DFT results

(100) Pb₂SnSe₃ surface [Cmmm, #65], 9.1-Å-thick slab by HSE06 -> electron affinity χ 3.53 eV